Compound, Symmetry, Case, Theory, Remark, Result
CHF₃/Si(100)-(2×1)-H (one H bonded to each dimer atom), -, "adsorbed without dissociation, 0.85/nm²", rev-vdW-DF2//r2SCAN+rVV10, not checked against measurements, "adsorption energy, defined as E(adsorbate/surface) − E(surface) − E(free adsorbate) -0.16 eV"
the gas-phase dissociation YCl2(SH) → YCl(SH) + Cl, -, -, PBE0-D3(BJ)//ωB97X-D3(BJ), not checked against measurements, bond dissociation energy D_0 5.30 eV
"AlN(10-10), with one NH2 on each top Al and one H on each top N", -, "reaction N-AlMe(OiPr)* + H → N-Al(OiPr)* + CH4 (ligand's removal by a hydrogen atom; following N-H* + AlMe2(OiPr) → N-AlMe(OiPr)* + CH4; the grafted Al is bonded to one N and one NH2 of the surface), 0.93 nm² cell", RPBE//r2SCAN+rVV10, not checked against measurements, "surface reaction barrier from the adsorbed reactant, E_act 0.84 eV; saddle-point energy relative to the separated reactants 0.80 eV; reverse barrier from the adsorbed products 2.44 eV"
the gas-phase ion-pair formation e⁻ + H2O → OH⁻ + H⁺ + e⁻, -, -, CCSD(T)//ωB97X-D3(BJ), not checked against measurements, 0 K thermochemical threshold energy 16.86 eV
the reaction SiF3* → SiF2* + F* on Mo(321), -, -, harmonic transition-state theory on r2SCAN+rVV10//rev-vdW-DF2, the same calculation in rev-vdW-DF2 missed its lab check on barriers, "base-10 logarithm of the forward reaction rate constant in s⁻¹ at 200 °C 10.4; base-10 logarithm of the forward reaction rate constant in s⁻¹ at 300 °C 10.9; base-10 logarithm of the forward reaction rate constant in s⁻¹ at 400 °C 11.2; log10 kb (s⁻¹ per site, unit coverages) at 300 °C 4.3"
gaseous HfCl3(NHtBu)⁺, -, "doublet, cation of: (tert-butylamido)trichlorohafnium", ωB97X-D3(BJ), -, maximum Hirshfeld spin population on a single Cl atom 0.01; Hirshfeld spin population on the tert-butylamido ligand 0.93
"La,Ce-codoped t-ZrO₂ (P42/nmc) with 12.5% La and 6.25% Ce on the cation sublattice and 3.12% of O sites vacant for charge compensation", -, "unstressed, disorder represented by a single Zr₂₆La₄Ce₂O₆₂ quasirandom cell", r2SCAN+rVV10, "the tetragonal cell is distorted, and is tetragonal only on average", cell volume normalised by the number of cation sites 35.26 Å^3
isolated neutral Cd–Te diatomic system, -, "most stable electronic state found, E = 0 for the dissociated atoms", scalar-relativistic PBE0, not checked against measurements, interatomic potential at 0.8 Å 705.2 eV; interatomic potential at 0.9 Å 450.9 eV; interatomic potential at 1 Å 286.6 eV; interatomic potential at 1.1 Å 181.7 eV; interatomic potential at 1.2 Å 115.9 eV; interatomic potential at 1.3 Å 74.56 eV
"polar orthorhombic (Pca21) ZrO2 with Al on 6.25% of the cation sites, compensating vacancies on 1.56% of the O sites and uncompensated vacancies on 1.56% of the O sites", -, "stress-free, one quasi-random Zr30Al2O62 cell, uniform polarization reversal through the tetragonal structure", r2SCAN+rVV10, not checked against measurements; a structure wasn't relaxed in its final electronic state, E_reversed − E_initial (dopants fixed in place) 61.0 meV per formula unit
CaGa4, I4/mmm, r2SCAN structure, r2SCAN + spin-orbit coupling, -, mean Fermi velocity vF 11.1 ×10⁵ m/s
gas-phase ion-pair dissociation e⁻ + InCl(OH) → In(OH)⁺ + Cl⁻ + e⁻, -, -, CCSD(T)//ωB97X-D3(BJ), not checked against measurements, 0 K thermochemical threshold energy 7.55 eV
wurtzite gallium nitride, -, Agᵢ center, HSE, a lower state may be missing; a further charge may be stable; this method missed its lab check, lowest stable charge state 0.00 e
monoclinic HfO2, P21/c, "Mn on Hf's site, charge 0, spin 3/2, about C1 symmetry, nucleus: O with 1 Mn at 2.05 Å and 3 Hf at 2.16 to 2.27 Å, 2.05 Å from the atom with the most spin", r2SCAN on HSE06 geometries, in a test radical the isotropic part was over 25% off the all-electron value, isotropic hyperfine parameter a for ¹⁷O -1.24 MHz; uniaxial hyperfine constant b of the oxygen-17 nucleus (A∥ = a + 2b) 1.67 MHz
AuAl, No. 11, -, r2SCAN + spin-orbit coupling + Boltzmann transport, the same calculation in r2SCAN missed its lab check, "ρxx at 295 K (phonon-limited, along a) 21.1 micro-ohm cm; electron–phonon-limited resistivity ρyy(295 K) along b 16.7 micro-ohm cm; phonon-limited ρzz at T = 295 K 9.14 micro-ohm cm; xz element of the intrinsic (phonon) resistivity tensor at 295 K 0.782 micro-ohm cm; ρph,avg at 295 K (average over directions) 13.8 micro-ohm cm"
the gas-phase dissociative ionization e⁻ + AgCl(NH3) → Ag(NH3)⁺ + Cl + 2 e⁻, -, -, CCSD(T)//ωB97X-D3(BJ), not checked against measurements, 0 K thermochemical threshold energy 10.06 eV
gas-phase reaction e + Mo(CF₃)F₅ → Mo(CF₃)F₄⁺ + F + 2e with rearrangement of the fragment ion, -, -, PBE0-D3(BJ)//ωB97X-D3(BJ), not checked against measurements, 0 K thermochemical threshold energy 12.53 eV
"O adsorbed on clean Cu(110), coverage 1.4 nm⁻²", -, "removal of one surface atom as CuO(g), surface area of 0.72 nm² per cell", RPBE//r2SCAN+rVV10, not checked against measurements; an upper bound, "removal energy at the easiest site found, with any ligands taken from the surface 4.14 eV"
isolated neutral H–Sn diatomic system, -, "most stable electronic state found, E = 0 for the dissociated atoms", scalar-relativistic Hartree-Fock, not checked against measurements, interatomic potential at 1.2 Å 2.800 eV; interatomic potential at 1.3 Å 0.857 eV; interatomic potential at 1.4 Å -0.375 eV
"layered hexagonal AlN doped with 27.1 cat% Sc, held flat", -, "in-plane cell vectors of the wurtzite phase's (0001) plane scaled by -1% biaxial strain, one special quasi-random Al₃₅Sc₁₃N₄₈ cell", LDA, not checked against measurements, film energy relative to the wurtzite-type film 301.5 meV per formula unit
reaction Co(Me-amd)2(g) + 2 SiH3N(CH3)2(g) → CoSi2(s) + HMe-amd(g) + CH3NCNCH3(g) + 2 HN(CH3)2(g) + 1/2 C2H4(g) + 2 H2(g), -, "HMe-amd: N,N'-dimethylacetamidine, Me-amd: N,N'-dimethylacetamidinate", ωB97M(2) with measured sublimation enthalpies and rev-vdW-DF2's formation energy of the solid, the same calculation in ωB97M-V missed its lab check, ΔHr at 298 K -0.35 eV
rutile TiO2 with 1 Al for Ti and 1 F for O in 8 formula units, -, "lowest arrangement found, (101) film clamped to the lattice of IrO2, space group P1, the ideal rutile cell's axes, single domain at 0 K and fixed strain", LDA, the same calculation in r2SCAN+rVV10 missed its lab check; for one orientation of the dopants; undoped rutile TiO2 comes out much too soft, lowest principal static dielectric constant 65.6; intermediate principal component of the diagonalized static dielectric tensor 97.0; max. principal static k-value 116
amorphous HfO2 between TaN(001) electrodes with 4.8 more O per nm², -, model's only Ta atom bonded to six N and two Ta in the electrode in a stack, PBEsol on r2SCAN geometries, "atoms' shifts narrowly missed their lab check; one small model of the interface; the stack has a lower, rebuilt form", "Ta 4f ΔBE (initial state, ref. mean line inside the electrode) -0.10 eV"
low quartz (silica), -, "Feᵢ center, M_tot = 3 μ_B at q = -1, M_tot = 2 μ_B at q = -2, metastable state at q = -1", DD-r2SCAN, such values missed their lab check, "photon energy of vertical emission on electron capture at charge -1, if radiative 0.34 eV; vertical excitation energy from the defect level to the CBM, initial charge state -2 3.19 eV; vertical luminescence energy for valence-band hole capture, initial defect charge -2 7.39 eV; vertical optical ionization energy, hole to the valence band, initial charge state -1 10.24 eV"
reaction Ru(acac)2(CO)2* → Ru(acac)2(CO)* + CO* on Ru(0001) precovered with 1.9 acac per nm², -, "1.59 nm² cell, acac: acetylacetonate", r2SCAN+rVV10//rev-vdW-DF2, the same calculation in rev-vdW-DF2 missed its lab check on clean surfaces' barriers; the saddle has no imaginary mode on a rigid slab, Ea from the adsorbed reactant 0.84 eV
"a rearranged form of amorphous Al2O3 with OH, after adsorbing 5.4 HCl per nm²", -, 1.11 nm² cell, r2SCAN+rVV10, "a rebuilt layer, which a real surface needn't reach; one patch of a glass that a learned potential made", "average Bader charge on added Cl atoms coordinated to 1 Al -0.82 e; r(Cl-Al), average bond length for added Cl atoms bonded to 1 Al 2.183 Å"
single Mo-for-Ni substitution 4.2 Å under the mixed Al–Ni termination of NiAl(110), -, -, rev-vdW-DF2, -, h_Mo above the clean-surface top atomic plane -4.11 Å; Mo off-centering distance 0.05 Å; minimum Mo–Al interatomic distance 2.55 Å; minimum Mo–Ni interatomic distance 2.89 Å; q_Bader(Mo) -2.20 e; greatest distance moved by a host atom 0.12 Å
CaPt₂Ge₂, No. 129, relaxed using the r2SCAN functional, r2SCAN + Boltzmann transport with a constant mean free path, not checked against measurements, "orbital magnetoresistance with the field perpendicular to the current (three-axis average, field × mean free path = 100 T nm) 3.0 %; orbital magnetoresistance with the field perpendicular to the current (three-axis average, field × mean free path = 1000 T nm) 84 %; longitudinal orbital MR (three-axis average, field × mean free path = 100 T nm) 1.1 %; longitudinal orbital MR (three-axis average, field × mean free path = 1000 T nm) 22 %"
amorphous gallium-zinc oxide (1:1 Ga:Zn), -, "O atom (bonded to 4 Zn; 3.46 Å from the defect) at an O vacancy (charge 0; the missing O was bonded to 1 Ga and 3 Zn; nearest metals Zn at 1.5 Å, Ga at 1.7 Å, Zn at 1.8 Å, Zn at 2.5 Å and Ga at 3.3 Å)", r²SCAN, such values missed their lab check; a learned potential made the glass, ¹⁷O quadrupolar coupling constant C_Q 1.69 MHz; EFG asymmetry parameter η 0.72
a-SiBCN containing 8 at.% H (Si₂₈B₂₄N₅₄C₈H₁₀ cell), -, "reaction B-C + HF → B-F + H-C of one molecule with one B-C bond, at one 1.64 Å bond picked for a low product, with the attacked B bonded to 1 N and 2 C, and the leaving C to 2 B and 2 Si at angles of 91°, 117° and 121° to the bond, in the product", r2SCAN+rVV10, the glass is a bond-switching model; the molecule splits at another bond first, leaving-group distance d(B–C_lg) at the attacked B 2.96 Å; d(B–F) between the attacked atom and the F from the molecule 1.36 Å; separation between the incoming molecule's F and the transferred H 2.41 Å; r(leaving C···transferred H) 1.10 Å
(110) facet of MgF₂, -, "reaction Mg* + F* + Al(CH3)3(g) → Mg(CH3)* + AlF(CH3)2(g) at a top Mg atom (originally bonded to 5 F), surface area of 1.58 nm² per cell", ωB97M-V//r2SCAN+rVV10, not checked against measurements; a state may be metastable, reaction energy of the ligand's uptake 1.38 eV
cleavage of the LaHCl–Cl bond in gas-phase LaHCl₂, -, -, CCSD(T)//ωB97X-D3(BJ), not checked against measurements, bond dissociation energy D_0 5.29 eV
"fluorinated anatase TiO2(101), with 5.2 terminal F and 5.2 bridging F per nm²", -, "etch step *TiF2 + HF(g) → *TiF2-F + H (on 1 F) (HF splitting its H-F bond), 1.16 nm² cell", RPBE//r2SCAN+rVV10, not checked against measurements, E(TS) − E(adsorbed reactants) 1.02 eV; relative TS energy (separated reactants = 0) 1.02 eV